DFT results

GW (G0W0@HSE06) gives CsCaBi in P4/nmm (start: HSE06) a calculated band gap of 2.1 eV.